Simulation summary

formula, case, theory, remark, result
elementary step cyclo[CCCHCHCHCH]* + O* -> cyclo[CCCCHCHCH]* + OH* on the Ir(211) surface, -, RPBE//rev-vdW-DF2, "the barrier may be too low, as DFT didn't follow the whole path", activation energy E_a (reference: reactants adsorbed separately) 1.78 eV
amorphous InGaZnO_x (In/Ga/Zn molar ratio 1/1/4), "Zn atom (bonded to 4 O; 3.56 Å from the defect) at an O vacancy holding two H (charge 0; as two H on metals; the missing O was bonded to 4 Zn; nearest metals Zn at 1.9 Å, Zn at 2.0 Å, Zn at 2.1 Å, Zn at 2.1 Å and Zn at 3.7 Å)", HSE06 on r2SCAN geometries, such values missed their lab check; a learned potential made the glass; includes a lasting rearrangement of the glass, zinc-67 quadrupolar coupling C_Q 28.6 MHz
gas-phase dissociative electron attachment e⁻ + SiH3(dmae) → SiH3 + dmae⁻, dmae: 2-dimethylaminoethoxo, ωB97M-V//ωB97X-D3(BJ), not checked against measurements, thermochemical threshold at 0 K 3.02 eV
"Si-substituted In2O3 (Ia-3, 3.12% of In atoms replaced, dopant density 9.5×10²⁰ cm⁻³)", "periodic neutral impurity centers of point group -3, first coordination shell of 6 O, pristine r2SCAN lattice vectors, non-SOC calculation", LAK on r2SCAN geometries, "not checked against measurements; another form is close in energy, and other methods may prefer it", "rms electron–defect scattering matrix element of the dopant multiplied by supercell volume Ω, for q = 0.62 Å⁻¹ at 1.21 eV from the conduction band edge 16 eV Å³"